{"compound": "amorphous InGaZnO4 with a low mass density of 5.24 g cm⁻³", "system": "O atom (bonded to 3 In and 1 Zn; 3.48 Å from the defect) at interstitial H (charge +1; as a hydroxyl; nearest metals Ga at 2.3 Å, Zn at 2.6 Å, In at 2.6 Å, Zn at 3.1 Å and Zn at 3.4 Å)", "method": "DFT-r2SCAN", "remark": "not checked against measurements; a learned potential made the glass; without the cell's charged background, about 0.2 eV higher per unit of positive charge; with the core hole its sign may differ", "initial-state O 1s core-level binding energy shift relative to the O average in the defect-free film [eV]": 0.56, "initial-state O 1s core-level shift (CLS) from the same atom's binding energy in the pristine structure [eV]": 0.42}